DFT results

uptake of one C6H6O2 molecule by [As(OH)3](aq) to produce [As(C6H4O2)(OH)](aq) with loss of 2 H2O, ligand, in any protonation state: catecholate | ωB97M-V/SMD//B3LYP-D4 with 12 explicit outer waters (remark: not checked against measurements, and ωB97M-V/SMD's mean absolute error on binding constants is 1.8 log units; a structure keeps a stray imaginary mode) | log10 of the equilibrium constant at 25 °C: -1.0 | standard Gibbs energy of reaction at 25 °C: 6.0 kJ/mol
the aqueous equilibrium [ReO3Cl(H2O)2] + Cl⁻ + H⁺ ⇌ [ReO2Cl2(OH)(H2O)] + H2O | r²SCAN-D4/SMD//B3LYP-D4 with no outer waters and a literature proton hydration energy (remark: not checked against measurements, and ωB97M-V/SMD's mean absolute error on binding constants is 8.1 log units) | log10 of the equilibrium constant at 25 °C: -4.4
the aqueous equilibrium [Sb(OH)6]⁻ + H2O2 ⇌ [Sb(HO2)(OH)5]⁻ + H2O, ligand, in any protonation state: peroxide | r²SCAN-D4/SMD//B3LYP-D4 with 12 explicit outer waters (remark: not checked against measurements, and ωB97M-V/SMD's mean absolute error on binding constants is 1.8 log units) | log10 of the equilibrium constant at 25 °C: 1.8
the aqueous equilibrium [Ge(OH)4] + C2H4O3 ⇌ [Ge(C2H2O3)(OH)2(H2O)] + H2O, ligand, in any protonation state: glycolate | LC-ωPBE-D3(BJ)/SMD//B3LYP-D4 with no outer waters (remark: not checked against measurements, and ωB97M-V/SMD's mean absolute error on binding constants is 8.1 log units) | log10 of the equilibrium constant at 25 °C: -1.1